{"compound": "cubic GaAs", "space_group": "#216", "system": "H_i at the 90° Ga-core Shockley partial, Burgers vector 1/6⟨112⟩, line along ⟨110⟩, glide plane (111), core structure: glide set, with the double-period reconstruction, one defect per 16.0 Å of line", "method": "HSE06 on r2SCAN geometries", "remark": "not checked against measurements", "most stable charge state (at the core, Fermi level at mid-gap) [e]": 1, "most stable charge state (in the bulk, Fermi level at mid-gap) [e]": 1, "transition level above the bulk valence band (+1/-1, in the bulk) [eV]": 0.91}
{"compound": "amorphous TiO₂ surface with an OH density of 4.1 nm⁻²", "system": "reaction O-H* + MoCl5 → O-MoCl4* + HCl at a full inhibitor layer of butanethiol (bound by BuSH + OH* → C4H9S* + H2O; 2.7 per nm²), less one molecule per cell,, A = 1.46 nm² per cell", "method": "rev-vdW-DF2//r2SCAN+rVV10", "remark": "not checked against measurements; one patch of a glass that a learned potential made; other bonds change too; the separated products may be too high", "reaction energy (from the separated reactants to the separated products) [eV]": -1.08}
{"compound": "atomic N on the Si-terminated C54-TiSi2(111) surface", "system": "axes a < b < c, 1.5 N atoms/nm², most stable site", "method": "rev-vdW-DF2", "remark": "the clean surface is partly reconstructed", "height of N above the clean surface's top atoms [Å]": 0.00, "distance from N to the nearest Si [Å]": 1.76, "distance from N to the nearest Ti [Å]": 2.10, "Bader charge of N [e]": -2.02}
{"compound": "IrCl on CO-precovered Ir(111) (7.8 CO/nm²)", "system": "in-plane cell area 1.03 nm²", "method": "RPBE//rev-vdW-DF2", "remark": "the same calculation in rev-vdW-DF2 missed its lab check on clean surfaces; the layer rearranges into a higher form than its reference, and a lower one may exist", "formation energy (against Ir(s), HCl(g) and H2(g)) [eV]": 1.18, "change in adsorption energy from the clean surface (positive if weaker) [eV]": 1.07}
{"compound": "Si₃₂C₁₆O₄₈H₃₂ model of organosilicate glass (SiCOH) in which one bridge in four is CH₂", "system": "one CH4 molecule, in one cell's bottleneck (nearest atom of the empty glass 1.63 Å from its center), at the TS, where the tightest contact is H···H at 1.97 Å", "method": "r2SCAN+rVV10", "remark": "the glass is a bond-switching model; one of the path's saddles is unconfirmed, so the barrier may be too low", "harmonic wavenumber of the guest with the glass held still (highest mode) [cm-1]": 3170, "harmonic wavenumber of the guest with the glass held still (2nd highest mode) [cm-1]": 3170, "harmonic wavenumber of the guest with the glass held still (3rd highest mode) [cm-1]": 3140, "harmonic wavenumber of the guest with the glass held still (4th highest mode) [cm-1]": 3030, "harmonic wavenumber of the guest with the glass held still (5th highest mode) [cm-1]": 1560, "harmonic wavenumber of the guest with the glass held still (6th highest mode) [cm-1]": 1550}
{"compound": "orthorhombic Hf₂CuSi₄", "space_group": "#63", "system": "r2SCAN cell and atomic positions, with b > a > c", "method": "LAK", "mean Fermi velocity [×10⁵ m/s]": 6.11}
{"compound": "amorphous InGaZnO4 of low density (5.24 g/cm³)", "system": "O atom (bonded to 2 Ga and 1 Zn at 1.81 to 2.01 Å), defect-free, quenched sample 8", "method": "HSE06 on r2SCAN geometries", "remark": "such values missed their lab check; a learned potential made the glass", "quadrupole coupling C_Q of ¹⁷O [MHz]": 5.12}
{"compound": "clean Cu(111) surface", "system": "tetrakis(tert-butoxo)hafnium adsorbed on a full inhibitor layer of pyridine (bound by pyridine → C5H4N* + ½ H2; 4.7 per nm²), less one molecule per cell,, A = 1.48 nm² per cell", "method": "r2SCAN+rVV10", "remark": "not checked against measurements", "molecular adsorption energy (negative if bound) [eV]": -0.97}
{"compound": "tetragonal Re₂Al", "space_group": "#139", "system": "rhenium atoms randomly occupying aluminum lattice sites, 19% of Al sites, equivalent to 6.2 per 100 total lattice sites", "method": "DFT-PBEsol", "density [g/cm³]": 16.7, "volume change from the perfect crystal with as many sites (uncertain by 0.5 points or more) [%]": 0.7}
{"compound": "MoOCl4 adsorbed on bare RuO2(110)", "system": "coverage 0.85 per nm², intact", "method": "r2SCAN+rVV10", "remark": "this method missed its lab check; the slab's magnetism is unchecked; the slab's magnetism is probably much exaggerated; at best metastable, as a reacted form is lower in r2SCAN+rVV10", "adsorption energy (negative if bound) [eV]": -2.51}
{"compound": "gas-phase dissociative electron attachment e⁻ + InMe2(OPh) → InMe2⁻ + OPh", "method": "PBE0-D3(BJ)//ωB97X-D3(BJ)", "remark": "not checked against measurements", "thermochemical threshold energy at 0 K [eV]": 1.59}
{"compound": "gas-phase reaction [InCl2(OAc)]2 → 2 InCl2(OAc)", "method": "a collision-limit estimate on PBE0-D3(BJ)", "remark": "not checked against measurements", "log10 of an upper bound on the high-pressure rate constant in s⁻¹ (200 °C)": 8.4, "log10 of an upper bound on the high-pressure rate constant in s⁻¹ (300 °C)": 10.3, "log10 of an upper bound on the high-pressure rate constant in s⁻¹ (400 °C)": 11.6}